Compound & Space group & Method & Remark & Enthalpy of mixing ΔH_mix from the Pm-3m end members ScIr and ScRu [meV atom⁻¹] \\
\hline
IrRu3Sc4 & Im-3m & LDA (VWN) & doubtful: it includes the strain energy of another functional's geometry & -25.80 \\